DFT results

amorphous In-Ga-Zn oxide (In:Ga:Zn = 1:3:2), Ga atom (neighbours O at 1.80, 1.84, 1.86 and 1.87 Å; nearest metal Zn at 2.92 Å; 2.35 Å from the defect) at interstitial H (charge +1; as a hydroxyl; nearest metals Ga at 2.3 Å, Zn at 2.7 Å, In at 2.7 Å, Ga at 2.9 Å and In at 2.9 Å); HSE06 ΔSCF on r2SCAN geometries (remark: not checked against measurements; a learned potential made the glass; without the cell's charged background, about 0.2 eV higher per unit of positive charge); EB(Ga 2p) − ⟨EB(Ga 2p, defect-free film)⟩: 0.41 eV